Calculated properties

When the etch step (*Ge)2(*GeH)Ge(OH) + HBr(g) → (*Ge)2(*GeH)GeBr + H2O(g) (HBr replacing OH) on Ge(100)-(2×1) fully covered by OH–Ge–Ge–H dimers, all oriented the same way within the row (at the Ge whose 1.80 Å bond ruptures, initially bound to O at 1.80 Å and to Ge at 2.44, 2.45 and 2.52 Å, lateral cell area 1.28 nm²) is calculated with HSE06-D3(BJ)//r2SCAN+rVV10 (remark: its k-points omit Γ, so the gap may be too wide), the calculated gap of the thin slab with its surface states (before the step) is 1.77 eV, the highest occupied level of the slab (before the step, relative to vacuum) is -5.31 eV, the lowest unoccupied level of the slab (before the step, relative to vacuum) is -3.54 eV, the calculated gap of the thin slab with its surface states (after the step, with any gaseous product gone) is 1.76 eV, the highest occupied level of the slab (after the step, with any gaseous product gone, relative to vacuum) is -5.58 eV and the lowest unoccupied level of the slab (after the step, with any gaseous product gone, relative to vacuum) is -3.82 eV.
When the reaction O-H* + AlMe3 → O-AlMe2* + CH4 (first ligand exchange) on chlorinated α-Al2O3(0001) (terminal Cl density 5.1 nm⁻², bridging OH density 5.1 nm⁻²) (lateral cell size 1.37 nm²) is calculated with r2SCAN+rVV10, the calculated gap of the thin slab with its surface states (before the step) is 5.96 eV and the calculated gap of the thin slab with its surface states (after the step, with any gaseous product gone) is 5.60 eV.
We ran HSE06-D3(BJ)//r2SCAN+rVV10 on the etch step (*Si)GeF3 + HF(g) → *SiH + GeF4(g) (HF breaking the last Ge-Si back bond; once the site has reacted with 2 F2) on F/Si0.5Ge0.5(100)-(2×1) at a coverage of one F on each dimer atom (at the Ge that starts bonded to F at 1.70, F at 1.76, F at 1.76, F at 2.27 and Si at 2.37 Å, whose 2.37 Å bond breaks, 1.22 nm² cell) (remark: its k-points omit Γ, so the gap may be too wide; one random arrangement of the alloy) and found that its calculated gap of the thin slab with its surface states (before the step) is 2.08 eV, its highest occupied level of the slab (before the step, relative to vacuum) is -7.63 eV, its lowest unoccupied level of the slab (before the step, relative to vacuum) is -5.55 eV and its calculated gap of the thin slab with its surface states (at the transition state) is 2.07 eV.
We ran HSE06-D3(BJ)//r2SCAN+rVV10 on the reaction Si-H* + PO(OMe)3 → Si-PO(OMe)2* + MeOH (ligand exchange on a hydrogen-ended surface) on Si(100)-(2×1) with a monolayer of hydrogen (one H on every dimerized Si) (lateral cell size 1.18 nm²) (remark: its k-points omit Γ, so the gap may be too wide) and found that its calculated gap of the thin slab with its surface states (before the step) is 2.12 eV, its highest occupied level of the slab (before the step, relative to vacuum) is -5.50 eV, its lowest unoccupied level of the slab (before the step, relative to vacuum) is -3.38 eV, its calculated gap of the thin slab with its surface states (at the transition state) is 2.11 eV, its calculated gap of the thin slab with its surface states (after the step, with any gaseous product gone) is 2.12 eV and its highest occupied level of the slab (after the step, with any gaseous product gone, relative to vacuum) is -5.18 eV.
When the etch step (*O)ZrF3 + HF(g) → *OH + ZrF4(g) (HF breaking the last Zr-O back bond; once the site has reacted with 2 HF; Zr in place of the reacting Si atom; the site also has a dative bond to *OH) on α-cristobalite SiO2(101) at a single-silanol coverage of 4.9 groups/nm² (1.63 nm² slab model) is calculated with r2SCAN+rVV10, the calculated gap of the thin slab with its surface states (before the step) is 6.35 eV and the calculated gap of the thin slab with its surface states (after the step, with any gaseous product gone) is 6.47 eV.
We ran HSE06-D3(BJ)//r2SCAN+rVV10 on the etch step *OH + *OH → *O + H2O(g) (H2O forming from OH and a neighbouring OH; once the site has reacted with 2 HBr) on bare bixbyite Y2O3(111) (1.94 nm² cell) (remark: the initial surface may have a lower form) and found that its calculated gap of the thin slab with its surface states (before the step) is 4.38 eV, its highest occupied level of the slab (before the step, relative to vacuum) is -6.58 eV and its lowest unoccupied level of the slab (before the step, relative to vacuum) is -2.21 eV.
When the etch step (*N)2SiF2 + HF(g) + H2O(g) → (*N)SiF3 + *NH + H2O(g) (HF breaking the Si-N back bond, with H2O as the proton's relay; once the site has reacted with 1 HF) on amorphous Si3N4 surface terminated with 4.3 NH2 and 4.3 NH per nm² (reacting Si: initial d(Si-F) = 1.59, 1.60 Å, d(Si-N) = 1.71, 1.73 Å, 1.71 Å bond broken, 1.16 nm² supercell) is calculated with HSE06-D3(BJ)//r2SCAN+rVV10 (remark: one patch of a glass that a learned potential made; one site of one small amorphous model; the surface is metastable, as it has a lower form), the calculated gap of the thin slab with its surface states (before the step) is 4.60 eV, the highest occupied level of the slab (before the step, relative to vacuum) is -5.65 eV and the lowest unoccupied level of the slab (before the step, relative to vacuum) is -1.05 eV.
When the reaction O-H* + SnCl4 → O-SnCl3* + HCl (first ligand exchange) on hydroxylated wurtzite ZnO(0001), with 5.6 bridging OH per nm² (lateral cell size 1.08 nm²) is calculated with HSE06-D3(BJ)//r2SCAN+rVV10 (remark: the polar slab has an unscreened field), the calculated gap of the thin slab with its surface states (before the step) is 2.82 eV, the highest occupied level of the slab (before the step, relative to vacuum) is -4.97 eV and the lowest unoccupied level of the slab (before the step, relative to vacuum) is -2.15 eV.